| Formula | System | Method | Remark | Core-level Ni 2p3/2 binding-energy shift (relative to the substrate's own line) [eV] |
|---|---|---|---|---|
| bare Pnma-NiSi(010) (shortest cell edge along b) | surface Ni atom (bonded to 4 Si, and to N of the adsorbate; 0.3 Å above the adsorbate-free surface's top heavy atom) beside reacted Ta(NMe2)5 (split into C8H24N4Ta (on Ni and Si) and C2H6N (on Ni and Si)), adsorbed at an areal density of 0.44/nm² | RPBE ΔSCF on r2SCAN+rVV10 geometries | its lab check passed, but had no case like this; the thin slab distorts; the surface is metastable, as it has a lower form; other products may be lower | -0.88 |